{"compound": "reaction Rh(acac)(cod)* → Rh(CH3C(O)CHC(CH2)O)(cod)* + H* on Rh(211) precovered with 5.6 Al per nm²", "system": "1.78 nm² cell, acac: acetylacetonate, cod: 1,5-cyclooctadiene", "method": "optB88-vdW//rev-vdW-DF2", "remark": "the same calculation in rev-vdW-DF2 missed its lab check on clean surfaces' barriers; the clean surface was searched harder than the layer", "change in apparent activation energy relative to the clean surface, both measured from the gas phase [eV]": 0.20}
{"compound": "HCOOH(a) → COOH(a) + H(a) on Ru(10-15) precovered with 0.6 p-cymene/nm²", "system": "1.69 nm² cell, cymene: p-cymene", "method": "RPBE//rev-vdW-DF2", "remark": "the search may have missed a lower arrangement of the layer; the clean surface was searched harder than the layer; the clean surface's value is doubtful; the clean surface's cell may differ in width", "change in apparent activation energy relative to the clean surface, both measured from the gas phase [eV]": 0.22}
{"compound": "H2* → 2 H* on acac-precovered Mo(110) (1.7 acac/nm²)", "system": "1.75 nm² cell, acac: acetylacetonate", "method": "RPBE//rev-vdW-DF2", "remark": "the search may have missed a lower arrangement of the layer; the clean surface's cell may differ in width", "change in apparent activation energy relative to the clean surface, both measured from the gas phase [eV]": 0.05}
{"compound": "reaction Ir(MeCp)(chd)* → Ir(chd)* + (MeCp)* on Ir(111) precovered with 5.6 CO per nm²", "system": "1.61 nm² cell, chd: 1,3-cyclohexadiene", "method": "rev-vdW-DF2", "remark": "this method missed its lab check on clean surfaces' barriers; the clean surface's value is doubtful; DFT didn't follow the whole path; it binds differently on the clean surface; the clean surface's cell may differ in width", "change in apparent activation energy relative to the clean surface, both measured from the gas phase [eV]": 0.72}